DFT results

Task: estimate the MACE-MPA-0 (machine-learned potential) result for CuPtCo (P3m1).
Answer: min. optical phonon freq. at Γ (imag. as negative) 82.45 cm⁻¹

Task: estimate the PET-OMat-S+D3(BJ) (machine-learned potential) result for In2ScN3 (Cmc2_1).
Answer: min. optical phonon freq. at Γ (imag. as negative) 98.73 cm⁻¹

Task: estimate the MACE-MPA-0+D3(BJ) (machine-learned potential) result for InScYN3 (Imm2).
Answer: min. optical phonon freq. at Γ (imag. as negative) 127.0 cm⁻¹

Task: estimate the DFT-PBEsol result for MgCaO4 (P2_1/c).
Answer: min. optical phonon freq. at Γ (imag. as negative) 100.0 cm⁻¹, ε∞ (isotropic average) 3.308 and polarization-averaged long-wavelength refractive index 1.819